{"compound": "In2Al5As7", "space_group": "R3m", "system": "Hg substituting for In (site 1 of 2), 1 in 6", "method": "GGA-PBEsol", "remark": "doubtful: it relaxed to a cell whose proportions differ from the given one's by over 8%", "substitutional energy [eV]": 1.05}
{"compound": "FeCo5Ni2", "space_group": "I4/mmm", "system": "(100) surface, 5.2 Å film", "method": "GGA-PBEsol", "net magnetization [μB per atom]": 1.64}
{"compound": "FrNa₂AsS₄", "space_group": "I-42m", "method": "r²SCAN", "CBM effective mass [m_e]": 0.90}
{"compound": "SrCa₅Ag₆", "space_group": "P2/m", "system": "neutral V_Ca defect (site 1 of 3), 24 atoms/cell", "method": "optB88-vdW", "DOS near EF (about ±0.4 eV) [states/eV per atom]": 0.609}
{"compound": "rock-salt SnSe", "space_group": "Fm-3m", "system": "Mo substituting for Sn, 1 in 16", "method": "SevenNet-0 (machine-learned potential)", "substitutional energy [eV]": 0.89}
{"compound": "PtAuGa₂", "space_group": "Pmc2₁", "method": "r²SCAN", "Debye characteristic temperature from elastic data [K]": 237.2}
{"compound": "RbAgZnSe₂", "space_group": "C2/m", "system": "Cd_Ag defect, 1 in every 6 substituted", "method": "PET-OMat-S (machine-learned potential)", "substitutional energy [eV]": 0.30}
{"compound": "Cs₂Ni₃Te₄", "space_group": "Fmmm", "method": "TM", "remark": "doubtful", "mh* (harmonic average over directions) [m_e]": 0.796}
{"compound": "YPtAg2", "space_group": "I4/mmm", "method": "GGA-PBEsol", "DOS near EF (about ±0.4 eV) [states/eV per atom]": 0.292}
{"compound": "Zr₅Ti₄Ir₄(101) surface", "space_group": "I4/m", "system": "slab thickness = 11.9 Å", "method": "HSE06", "remark": "doubtful: it includes the strain energy of another functional's geometry", "surface energy γ [J/m^2]": 2.10}
{"compound": "HfWZn₄", "space_group": "F-43m", "system": "neutral Nᵢ defect, 24 atoms/cell", "method": "r²SCAN", "DOS near EF (about ±0.4 eV) [states/eV per atom]": 0.376}
{"compound": "WCrFeAl", "space_group": "F-43m", "system": "Ge_Al defect, 1 in every 8 substituted", "method": "r²SCAN+rVV10", "remark": "doubtful: the run may have ended in a false, metastable or unconverged electronic or spin state", "total spin moment per cell [μ_B]": 38.74}
{"compound": "Sb₄STe₅", "system": "neutral V_Te defect (site 5 of 5) in a sheet, 20-atom host supercell, chemical potentials taken from the elemental phases", "method": "GGA-PBEsol", "E_form [eV]": 1.19}
{"compound": "SrSnO₃", "space_group": "Imma", "system": "S_O defect (3-fold site), 2.78% S doping", "method": "MGGAC", "computed maximum gap around the Fermi energy [eV]": 2.843, "computed HOMO-LUMO energy gap ΔEHL [eV]": 2.843, "expt.": "SrSnO3 (Pnma): optical gap 3.88 eV (298 K, direct allowed, undoped sample, UV-visible absorption)"}
{"compound": "InGa₂B₂Sb₅(11-20) surface", "space_group": "R3m", "system": "slab thickness = 8.2 Å", "method": "LDA", "remark": "doubtful: it includes the strain energy of another functional's geometry", "surface energy γ [J/m^2]": 0.51}
{"compound": "MnPt₄Ni₅(110) surface", "space_group": "P4/m", "system": "slab thickness = 8.4 Å", "method": "vdW-DF-cx", "DOS near EF (about ±0.2 eV) [states/eV per atom]": 1.671, "largest single-site spin moment (m_max) [μ_B]": 3.447}
{"compound": "ThOHCl", "space_group": "R-3m", "method": "HSE06+D3(BJ)", "CBM effective mass [m_e]": 2.61}
{"compound": "Ti3WRu2", "system": "(110) film, about 9 Å thick", "method": "MS-B86bl", "DOS near EF (about ±0.2 eV) [states/eV per atom]": 1.003}
{"compound": "stannite-type MgCu₂SnSe₄", "system": "In_Sn defect, 1 in every 4 substituted", "method": "GGA-PBEsol", "computed HOMO-LUMO energy gap ΔEHL [eV]": 0.000}
{"compound": "SrAg₂Zn₂", "space_group": "P4/nmm", "method": "GGA-PBEsol", "ΔEf [eV/atom]": -0.19}
{"compound": "Hf2ZrNbN4", "space_group": "R-3m", "system": "Pb substituting for Zr, 1 in 4", "method": "GGA-PBEsol", "DOS near EF (about ±0.4 eV) [states/eV per atom]": 0.338}
{"compound": "delafossite LaCuO₂", "space_group": "R-3m", "system": "Ta_La defect, 1 in every 8 substituted", "method": "PBEsol+U", "computed maximum gap around the Fermi energy [eV]": 2.120, "computed HOMO-LUMO energy gap ΔEHL [eV]": 0.000}
{"compound": "HfZrO₄", "space_group": "I4₁md", "method": "r²SCAN", "length of lattice vector a [Å]": 7.178, "c [Å]": 10.43}
{"compound": "double perovskite Sr₂CaMoO₆", "system": "Ta_Mo defect, 1 in every 4 substituted", "method": "OFR2", "total spin moment per cell [μ_B]": 1.001, "largest single-site spin moment (m_max) [μ_B]": 0.157}
{"compound": "RbLiCl₂(100) surface", "space_group": "P4/nmm", "system": "slab thickness = 11.8 Å", "method": "HSE06", "avg. NN distance rNN [Å]": 2.589, "geometric slab thickness excluding atomic radii [Å]": 9.938, "closest atom–atom distance [Å]": 2.275}
{"compound": "LaVO₄", "space_group": "P4/nbm", "method": "HSE06", "computed direct band gap [eV]": 4.174}
{"compound": "Cu3AlTe4", "space_group": "I-42m", "method": "optB88-vdW", "DOS near EF (about ±0.4 eV) [states/eV per atom]": 0.566}
{"compound": "FeCo₆Ni₂(110) surface", "space_group": "Immm", "system": "slab thickness = 9.3 Å", "method": "GGA-PBEsol", "workfunction [eV]": 4.42}
{"compound": "alpha-Zn₃V₂O₈", "system": "Ag_Zn defect (site 2 of 2), 1 in every 6 substituted", "method": "HSE06", "substitutional energy [eV]": 3.90}
{"compound": "Hf2Ge", "space_group": "I4/mcm", "system": "Si substituting for Ge, 1 in 8", "method": "r²SCAN", "substitutional energy [eV]": -0.20}
{"compound": "W₂TiVO₈", "space_group": "P2/m", "system": "neutral v_O defect (next to 2 Ti and 1 W), 24 atoms/cell", "method": "r²SCAN", "remark": "not the ground state", "DOS near EF (about ±0.4 eV) [states/eV per atom]": 0.344, "spin polarization near the Fermi level [%]": 46.39, "total spin moment per cell [μ_B]": 8.007, "largest single-site spin moment (m_max) [μ_B]": 1.782}
{"compound": "MgAl₂Se₄", "space_group": "P-42m", "system": "P_Se defect, 1 in every 16 substituted", "method": "AM05", "total spin moment per cell [μ_B]": 0.998, "largest single-site spin moment (m_max) [μ_B]": 0.316}